DFT results

crystal; system; theory; mean bond length from Au to hydroxide [Å]; mean number of hydrogen bonds donated to the outer waters; mean number of hydrogen bonds accepted from the outer waters
[Au(OH)4]⁻(aq); square planar, singlet; B3LYP-D4/C-PCM with 12 explicit outer waters; 2.003; 3.7; 7.3
[Au(OH)2]⁻(aq); linear, singlet; B3LYP-D4/C-PCM with 12 explicit outer waters; 2.026; 1.7; 4